Calculated properties

Q: What does r2SCAN meta-GGA give for LaRu2B2 (Fddd)?
A: The plasma frequency is 2.8 eV, the ⟨v_F²⟩^(1/2) is 0.34 ×10⁶ m/s, the N_↑(EF) + N_↓(EF) is 0.38 per eV per atom, the electron-phonon coupling parameter λep is 0.40, the λtr is 0.42 and the phonon energy at which the cumulative transport electron-phonon coupling reaches half its total is 18 meV.

Task: estimate the r2SCAN meta-GGA result for orthorhombic ruthenium monosilicide (RuSi) (#71).
Answer: plasma frequency 4.2 eV, ⟨v_F²⟩^(1/2) 0.49 ×10⁶ m/s, N_↑(EF) + N_↓(EF) 0.36 per eV per atom, electron-phonon coupling parameter λep 0.30, λtr 0.32 and phonon energy at which the cumulative transport electron-phonon coupling reaches half its total 22 meV

Q: What does r2SCAN meta-GGA give for monoclinic Ti6CN5 (#12)?
A: The plasma frequency is 5.4 eV, the ⟨v_F²⟩^(1/2) is 0.56 ×10⁶ m/s, the ω_log is 38 meV, the root-mean-square phonon energy ħω_2 weighted by electron–phonon coupling is 46 meV, the λ⟨ω²⟩ is 1100 meV² and the phonon energy at 50% of the integrated e-ph coupling strength λ is 36 meV.

Task: estimate the PBEsol + SOC result for orthorhombic lanthanum tin telluride (La3SnTe2) (#71).
Answer: plasma frequency along the a axis 2.9 eV, plasma frequency along the b axis 3.3 eV and c-axis plasma frequency 3.1 eV

Q: What does PBEsol + SOC give for α-tungsten monoboride (#141)?
A: The plasma frequency is 5.6 eV, the ⟨v_F²⟩^(1/2) is 0.64 ×10⁶ m/s, the ω_log is 24 meV, the root-mean-square phonon energy ħω_2 weighted by electron–phonon coupling is 37 meV, the λ⟨ω²⟩ is 620 meV² and the phonon energy at 50% of the integrated e-ph coupling strength λ is 20 meV.

Q: What does GGA-PBEsol give for orthorhombic yttrium rhodium silicide (YRh4Si2) (#62)?
A: The plasma frequency along the a axis is 1.6 eV, the plasma frequency along the b axis is 2.9 eV and the c-axis plasma frequency is 1.8 eV.

Task: estimate the r2SCAN meta-GGA result for orthorhombic Ca-Pd-Cd compound CaPdCd (#62).
Answer: plasma frequency 4.8 eV, ⟨v_F²⟩^(1/2) 0.69 ×10⁶ m/s, ω_log 11 meV, root-mean-square phonon energy ħω_2 weighted by electron–phonon coupling 14 meV, λ⟨ω²⟩ 39 meV² and phonon energy at 50% of the integrated e-ph coupling strength λ 11 meV

Task: estimate the r2SCAN meta-GGA result for hexagonal Tb-Ag-Sn compound TbAgSn (#186).
Answer: plasma frequency 1.9 eV, ⟨v_F²⟩^(1/2) 0.51 ×10⁶ m/s, N_↑(EF) + N_↓(EF) 0.12 per eV per atom, electron-phonon coupling parameter λep 0.08, λtr 0.10 and phonon energy at which the cumulative transport electron-phonon coupling reaches half its total 11 meV

Q: What does GGA-PBEsol give for cubic strontium cobaltite?
A: The ωp for majority-spin electrons is 3.5 eV, the N(EF) for majority spin is 0.082 per eV per atom, the λ (majority spin) is 0.37, the spin-resolved λtr for the majority channel is 0.52, the plasma frequency of the minority-spin carriers is 3.3 eV and the minority-spin density of states at the Fermi level is 0.53 per eV per atom.

Q: What does PBEsol + SOC give for orthorhombic tantalum boride (Ta3B4) (#71)?
A: The plasma frequency is 5.7 eV, the ⟨v_F²⟩^(1/2) is 0.70 ×10⁶ m/s, the N_↑(EF) + N_↓(EF) is 0.26 per eV per atom, the electron-phonon coupling parameter λep is 0.36, the λtr is 0.36 and the phonon energy at which the cumulative transport electron-phonon coupling reaches half its total is 22 meV.

Task: estimate the r2SCAN meta-GGA result for orthorhombic Y-Ni-Ga compound YNiGa2 (#63).
Answer: plasma frequency along the a axis 4.9 eV, plasma frequency along the b axis 3.8 eV and c-axis plasma frequency 3.1 eV

Q: What does r2SCAN meta-GGA give for TmPt2Si (Pnma)?
A: The plasma frequency along the a axis is 2.4 eV, the plasma frequency along the b axis is 3.3 eV and the c-axis plasma frequency is 3.3 eV.

Task: estimate the r2SCAN meta-GGA result for trigonal cobalt aluminum silicide (Co2AlSi2) (#164).
Answer: plasma frequency along the a axis 4.8 eV and c-axis plasma frequency 3.8 eV

Q: What does r2SCAN meta-GGA give for MgTaRuRh (F-43m)?
A: The plasma frequency is 1.7 eV, the ⟨v_F²⟩^(1/2) is 0.46 ×10⁶ m/s, the N_↑(EF) + N_↓(EF) is 0.08 per eV per atom, the electron-phonon coupling parameter λep is 0.04, the λtr is 0.04 and the phonon energy at which the cumulative transport electron-phonon coupling reaches half its total is 20 meV.

Q: What does r2SCAN meta-GGA give for Ti3CAs (Cmcm)?
A: The plasma frequency is 3.1 eV, the ⟨v_F²⟩^(1/2) is 0.33 ×10⁶ m/s, the N_↑(EF) + N_↓(EF) is 0.46 per eV per atom, the electron-phonon coupling parameter λep is 0.30, the λtr is 0.31 and the phonon energy at which the cumulative transport electron-phonon coupling reaches half its total is 31 meV.

Q: What does r2SCAN meta-GGA give for hexagonal yttrium germanide (Y5Ge3) (#193)?
A: The plasma frequency is 1.7 eV, the ⟨v_F²⟩^(1/2) is 0.23 ×10⁶ m/s, the ω_log is 13 meV, the root-mean-square phonon energy ħω_2 weighted by electron–phonon coupling is 16 meV, the λ⟨ω²⟩ is 72 meV² and the phonon energy at 50% of the integrated e-ph coupling strength λ is 14 meV.

Task: estimate the r2SCAN meta-GGA result for orthorhombic Ba-In compound BaIn (#63).
Answer: plasma frequency along the a axis 1.9 eV, plasma frequency along the b axis 1.9 eV and c-axis plasma frequency 2.1 eV

Q: What does r2SCAN meta-GGA give for BaNiSn3 (I4mm)?
A: The plasma frequency is 4.2 eV, the ⟨v_F²⟩^(1/2) is 0.66 ×10⁶ m/s, the ω_log is 12 meV, the root-mean-square phonon energy ħω_2 weighted by electron–phonon coupling is 14 meV, the λ⟨ω²⟩ is 61 meV² and the phonon energy at 50% of the integrated e-ph coupling strength λ is 12 meV.

Q: What does r2SCAN meta-GGA give for LaNiP (P63/mmc)?
A: The plasma frequency along the a axis is 2.7 eV and the c-axis plasma frequency is 1.3 eV.

Q: What does PBEsol + SOC give for hexagonal Zr-Cu-Bi compound Zr5CuBi3 (#193)?
A: The plasma frequency along the a axis is 1.8 eV and the c-axis plasma frequency is 3.9 eV.

Task: estimate the GGA-PBEsol result for rhombohedral iron rhodium silicide (FeRh4Si2) (#166).
Answer: ωp for majority-spin electrons 3.8 eV, N(EF) for majority spin 0.18 per eV per atom, λ (majority spin) 0.14, spin-resolved λtr for the majority channel 0.15, plasma frequency of the minority-spin carriers 0.80 eV and minority-spin density of states at the Fermi level 0.027 per eV per atom

Task: estimate the r2SCAN meta-GGA result for orthorhombic Y-Rh-Ga compound YRhGa (#62).
Answer: plasma frequency along the a axis 3.7 eV, plasma frequency along the b axis 4.9 eV and c-axis plasma frequency 1.9 eV

Q: What does r2SCAN meta-GGA give for Ni3Sn-type InTi3?
A: The plasma frequency along the a axis is 1.9 eV and the c-axis plasma frequency is 2.8 eV.

Task: estimate the r2SCAN meta-GGA result for tetragonal calcium nickel arsenide (CaNi4As3) (#123).
Answer: plasma frequency along the a axis 4.8 eV and c-axis plasma frequency 3.8 eV

Task: estimate the r2SCAN meta-GGA result for tetragonal tantalum molybdenum nitride (TaMoN) (#129) (remark: Its bands change steeply within kT of the Fermi level, as in a semimetal, so the values depend strongly on where the functional puts the bands' edges).
Answer: plasma frequency along the a axis 6.6 eV and c-axis plasma frequency 2.0 eV

Task: estimate the r2SCAN meta-GGA result for tetragonal hafnium copper germanide (HfCuGe) (#139).
Answer: plasma frequency along the a axis 4.6 eV and c-axis plasma frequency 3.9 eV

Task: estimate the r2SCAN meta-GGA result for BaIrCuAl5 (Imm2).
Answer: plasma frequency 4.3 eV, ⟨v_F²⟩^(1/2) 0.74 ×10⁶ m/s, N_↑(EF) + N_↓(EF) 0.25 per eV per atom, electron-phonon coupling parameter λep 0.31, λtr 0.30 and phonon energy at which the cumulative transport electron-phonon coupling reaches half its total 18 meV

Q: What does r2SCAN meta-GGA give for orthorhombic tricopper silicide (Cu3Si) (#59)?
A: The plasma frequency is 7.2 eV, the ⟨v_F²⟩^(1/2) is 0.96 ×10⁶ m/s, the ω_log is 19 meV, the root-mean-square phonon energy ħω_2 weighted by electron–phonon coupling is 24 meV, the λ⟨ω²⟩ is 150 meV² and the phonon energy at 50% of the integrated e-ph coupling strength λ is 20 meV.

Task: estimate the r2SCAN meta-GGA result for orthorhombic niobium metal (Nb) (#66).
Answer: plasma frequency 5.3 eV, ⟨v_F²⟩^(1/2) 0.46 ×10⁶ m/s, ω_log 12 meV, root-mean-square phonon energy ħω_2 weighted by electron–phonon coupling 16 meV, λ⟨ω²⟩ 210 meV² and phonon energy at 50% of the integrated e-ph coupling strength λ 14 meV
When Nb (Im-3m) is measured, the plasma energy is 7.21 eV (from infrared Drude fit, optical).

Task: estimate the r2SCAN meta-GGA result for Hf2InC MAX phase (P63/mmc).
Answer: plasma frequency 4.2 eV, ⟨v_F²⟩^(1/2) 0.71 ×10⁶ m/s, ω_log 19 meV, root-mean-square phonon energy ħω_2 weighted by electron–phonon coupling 31 meV, λ⟨ω²⟩ 170 meV² and phonon energy at 50% of the integrated e-ph coupling strength λ 17 meV

Q: What does r2SCAN meta-GGA give for orthorhombic Er-Pd-Al compound ErPdAl (#62)?
A: The plasma frequency is 3.7 eV, the ⟨v_F²⟩^(1/2) is 0.51 ×10⁶ m/s, the ω_log is 12 meV, the root-mean-square phonon energy ħω_2 weighted by electron–phonon coupling is 17 meV, the λ⟨ω²⟩ is 93 meV² and the phonon energy at 50% of the integrated e-ph coupling strength λ is 12 meV.

Q: What does r2SCAN meta-GGA give for rhombohedral zirconium gallium carbide (Zr2GaC) (#166)?
A: The plasma frequency is 4.2 eV, the ⟨v_F²⟩^(1/2) is 0.62 ×10⁶ m/s, the N_↑(EF) + N_↓(EF) is 0.30 per eV per atom, the electron-phonon coupling parameter λep is 0.36, the λtr is 0.39 and the phonon energy at which the cumulative transport electron-phonon coupling reaches half its total is 18 meV.